1. B20 cobalt monosilicide, substitutional Ga impurity at the Si site, 1/16 substitution: PET-OMat-S (machine-learned potential) substitution energy 0.66 eV
2. Li$_5$Al$_4$ (C2/m, No. 12), substitutional Zn impurity at the Al site (next to 3 Al and 11 Li), 1/32 substitution: PET-MAD-S 1.6 (machine-learned potential) substitution energy -0.18 eV
3. Cs$_2$ClBr (R$\bar{3}$m, No. 166), substitutional I impurity at the Br site, 1/7 substitution: PBEsol+D3(BJ) (remark: doubtful: it includes the strain energy of another functional's geometry) substitution energy 0.46 eV
4. rutile-type rhodium dioxide, substitutional F impurity at the O site, 1/16 substitution: PBEsol (remark: doubtful: it includes the strain energy of another functional's geometry) substitution energy -0.54 eV
5. MoSeTe (P$\bar{6}$m2, No. 187), substitutional Br impurity at the Se site, 1/8 substitution: revPBE (remark: doubtful: it includes the strain energy of another functional's geometry) substitution energy 1.24 eV
6. B1 silver(I) bromide, substitutional Te impurity at the Br site, 1/16 substitution: MACE-MPA-0 (machine-learned potential) substitution energy 0.92 eV
7. SnGe2O6 (C2), Bi substituting for Sn, 1 in 4: RPBE (remark: doubtful: it includes the strain energy of another functional's geometry) substitution energy 2.11 eV
8. HfZr$_3$O$_8$ (Amm2, No. 38), substitutional Ti impurity at the Zr site (site 2 of 2), 1/6 substitution: PET-OMat-S (machine-learned potential) substitution energy 1.44 eV
9. CdPbI4 (R-3m), substitutional Al on the Pb site, 1 out of 4: PBE+D3(BJ) substitution energy 1.12 eV
10. 211 MAX phase Nb$_2$AlC, substitutional N impurity at the C site, 1/8 substitution: PBEsol substitution energy -1.08 eV
11. NbSiAs (P4/nmm), Cu substituting for Si, 1 in 8: PBE substitution energy 0.97 eV
12. HgZnS$_2$ (P3m1, No. 156), substitutional In impurity at the Zn site, 1/9 substitution: MACE-MPA-0 (machine-learned potential) substitution energy 0.44 eV
13. cubic Laves phase MgZn$_2$, substitutional Ag impurity at the Zn site, 1/16 substitution: r2SCAN+rVV10 (remark: doubtful: it includes the strain energy of another functional's geometry) substitution energy -0.09 eV
14. LaNiBN (P4/nmm, No. 129), substitutional Cu impurity at the Ni site, 1/8 substitution: PET-OMat-S (machine-learned potential) substitution energy 0.72 eV
15. Ga5Al2PAs6 (Cm), Te substituting for As (site 5 of 6), 1 in 18: PBEsol (remark: doubtful) substitution energy 0.96 eV
16. TaVC$_2$ (R$\bar{3}$m, No. 166), substitutional Ti impurity at the Ta site, 1/7 substitution: PBE (remark: doubtful: it includes the strain energy of another functional's geometry) substitution energy -0.82 eV